Computed values

With r2SCAN, we obtain for Cu6Pt5Ni (Immm) a nickel electric field gradient (Vzz) of 3.97 ×10²¹ V/m², a quadrupole asymmetry parameter for nickel of 0.16, a Ni quadrupolar coupling constant CQ (absolute value) of 15.6 MHz and a highest Ni NQR frequency of 7.81 MHz.
Calculations on PtAg3Au4 (I4/mmm) with r2SCAN yield a platinum electric field gradient (Vzz) of -2.90 ×10²¹ V/m², a quadrupole asymmetry parameter for platinum of 0.00, a gold electric field gradient (Vzz) of -5.90 ×10²¹ V/m², a quadrupole asymmetry parameter for gold of 0.33, an Au quadrupolar coupling constant CQ (absolute value) of 78.0 MHz and a highest Au NQR frequency of 39.7 MHz.
With r2SCAN+rVV10, we obtain for IrPtS4 (C2/m) an iridium electric field gradient (Vzz) of 12.8 ×10²¹ V/m², a quadrupole asymmetry parameter for iridium of 0.11, an Ir quadrupolar coupling constant CQ (absolute value) of 254 MHz and a highest Ir NQR frequency of 127 MHz.
Calculations on PtCa3Si3 (C2/m) with r2SCAN yield a platinum electric field gradient (Vzz) of 23.7 ×10²¹ V/m² and a quadrupole asymmetry parameter for platinum of 0.22.
With r2SCAN, we obtain for Zn6Au2Ti (C2/m) a gold electric field gradient (Vzz) of 17.5 ×10²¹ V/m² and a quadrupole asymmetry parameter for gold of 0.19.
With r2SCAN, we obtain for UCu2Si2 (I4/mmm) a copper electric field gradient (Vzz) of -1.44 ×10²¹ V/m², a quadrupole asymmetry parameter for copper of 0.00, a Cu quadrupolar coupling constant CQ (absolute value) of 7.66 MHz, a highest Cu NQR frequency of 3.83 MHz, a silicon electric field gradient (Vzz) of 2.77 ×10²¹ V/m² and a quadrupole asymmetry parameter for silicon of 0.00.
With r2SCAN, we obtain for LaPtAlSi2 (I4mm) a platinum electric field gradient (Vzz) of -5.80 ×10²¹ V/m² and a quadrupole asymmetry parameter for platinum of 0.00.
Calculations on IrFe2Cr (I-4m2) with r2SCAN yield an iridium electric field gradient (Vzz) of 5.81 ×10²¹ V/m² and a quadrupole asymmetry parameter for iridium of 0.00.
With r2SCAN, we obtain for Au2Pd8Ni (P-1) a gold electric field gradient (Vzz) of -2.48 ×10²¹ V/m² and a quadrupole asymmetry parameter for gold of 0.94.
Calculations on Hg2GeI6 (C2/m) with r2SCAN+rVV10 yield a mercury electric field gradient (Vzz) of -11.7 ×10²¹ V/m², a quadrupole asymmetry parameter for mercury of 0.96, a Hg quadrupolar coupling constant CQ (absolute value) of 110 MHz and a highest Hg NQR frequency of 62.6 MHz.
With r2SCAN, we obtain for IrCoSi (Pnma) an iridium electric field gradient (Vzz) of 8.28 ×10²¹ V/m² and a quadrupole asymmetry parameter for iridium of 0.44.
With r2SCAN, we obtain for IrMg2Li3O6 (C2/m) an iridium electric field gradient (Vzz) of 23.1 ×10²¹ V/m² and a quadrupole asymmetry parameter for iridium of 0.01.
With r2SCAN, we obtain for PtMnCaGe2 (I-4m2) a manganese electric field gradient (Vzz) of 0.59 ×10²¹ V/m².
Calculations on ReHgNaO4 (Cmcm) with r2SCAN+rVV10 yield a mercury electric field gradient (Vzz) of -3.29 ×10²¹ V/m² and a quadrupole asymmetry parameter for mercury of 0.01.
With r2SCAN, we obtain for Ir5HfSc2B2 (P4/mbm) a hafnium electric field gradient (Vzz) of -3.37 ×10²¹ V/m².
Calculations on Ga2Ag4Ba3 (C2/m) with r2SCAN yield a gallium electric field gradient (Vzz) of 2.60 ×10²¹ V/m², a quadrupole asymmetry parameter for gallium of 0.84, a Ga quadrupolar coupling constant CQ (absolute value) of 10.8 MHz and a highest Ga NQR frequency of 5.98 MHz.
Calculations on AuFeY4 (C2/c) with r2SCAN yield a gold electric field gradient (Vzz) of 6.24 ×10²¹ V/m², a quadrupole asymmetry parameter for gold of 0.92, an Au quadrupolar coupling constant CQ (absolute value) of 82.5 MHz and a highest Au NQR frequency of 46.7 MHz.
Calculations on IrSr2B10 (Pbam) with r2SCAN yield an iridium electric field gradient (Vzz) of -28.2 ×10²¹ V/m² and a quadrupole asymmetry parameter for iridium of 0.69.
Calculations on In3Ir2Ti2Hf (Amm2) with r2SCAN yield a hafnium electric field gradient (Vzz) of 30.5 ×10²¹ V/m², a quadrupole asymmetry parameter for hafnium of 0.33, a Hf quadrupolar coupling constant CQ (absolute value) of 2487 MHz and a highest Hf NQR frequency of 527 MHz.
With r2SCAN+rVV10, we obtain for NaLiHgBr4 (Imma) a mercury electric field gradient (Vzz) of 2.82 ×10²¹ V/m², a quadrupole asymmetry parameter for mercury of 0.24, a Hg quadrupolar coupling constant CQ (absolute value) of 26.4 MHz and a highest Hg NQR frequency of 13.3 MHz.
Calculations on PtNb6Ta5 (Immm) with r2SCAN yield a platinum electric field gradient (Vzz) of 1.77 ×10²¹ V/m² and a quadrupole asymmetry parameter for platinum of 0.57.
Calculations on PtPd3Ge2 (Ibam) with r2SCAN yield a platinum electric field gradient (Vzz) of 12.1 ×10²¹ V/m² and a quadrupole asymmetry parameter for platinum of 0.31.
With r2SCAN, we obtain for Ir2TaHfCa (I-4m2) a hafnium electric field gradient (Vzz) of 27.6 ×10²¹ V/m².
With r2SCAN, we obtain for AuPtSrSb2 (P2_1/m) a platinum electric field gradient (Vzz) of -7.94 ×10²¹ V/m² and a quadrupole asymmetry parameter for platinum of 0.19.
Calculations on IrTe2 (Pa-3) with r2SCAN yield an iridium electric field gradient (Vzz) of -3.45 ×10²¹ V/m², a quadrupole asymmetry parameter for iridium of 0.00, an Ir quadrupolar coupling constant CQ (absolute value) of 68.2 MHz and a highest Ir NQR frequency of 34.1 MHz.
With r2SCAN, we obtain for Ir2NbTaLa (I-4m2) an iridium electric field gradient (Vzz) of -21.1 ×10²¹ V/m², a quadrupole asymmetry parameter for iridium of 0.18, an Ir quadrupolar coupling constant CQ (absolute value) of 416 MHz and a highest Ir NQR frequency of 209 MHz.
Calculations on In3Pd2Ba8 (C2/m) with r2SCAN yield a palladium electric field gradient (Vzz) of 6.62 ×10²¹ V/m², a quadrupole asymmetry parameter for palladium of 0.41, a Pd quadrupolar coupling constant CQ (absolute value) of 106 MHz and a highest Pd NQR frequency of 30.7 MHz.
Calculations on Sn6Au2Pd (C2/m) with r2SCAN yield a gold electric field gradient (Vzz) of 4.75 ×10²¹ V/m² and a quadrupole asymmetry parameter for gold of 0.08.
With r2SCAN, we obtain for IrNiCaSi2 (I-4m2) an iridium electric field gradient (Vzz) of -8.40 ×10²¹ V/m², a quadrupole asymmetry parameter for iridium of 0.02, an Ir quadrupolar coupling constant CQ (absolute value) of 166 MHz and a highest Ir NQR frequency of 82.9 MHz.
Calculations on Li5HgCd4 (P4/mmm) with r2SCAN yield a mercury electric field gradient (Vzz) of -5.68 ×10²¹ V/m², a quadrupole asymmetry parameter for mercury of 0.00, a Hg quadrupolar coupling constant CQ (absolute value) of 53.1 MHz and a highest Hg NQR frequency of 26.6 MHz.
Calculations on ZnIrNiY2 (Imm2) with r2SCAN yield an iridium electric field gradient (Vzz) of -28.1 ×10²¹ V/m², a quadrupole asymmetry parameter for iridium of 0.90, an Ir quadrupolar coupling constant CQ (absolute value) of 555 MHz and a highest Ir NQR frequency of 313 MHz.
Calculations on PtAg2Au2 (P-1) with r2SCAN yield a platinum electric field gradient (Vzz) of 3.79 ×10²¹ V/m² and a quadrupole asymmetry parameter for platinum of 0.56.